AlPtRuZn (No. 216) | DFT (PBEsol) | θD^el: 412.9 K
KNaSb2Zn2 (No. 164) | DFT (PBEsol) | θD^el: 229.9 K
AuInPt (No. 74) | HSE06 hybrid DFT | θD^el: 230.9 K
AuClI2Na4 (No. 10) | DFT (PBEsol) | θD^el: 167.2 K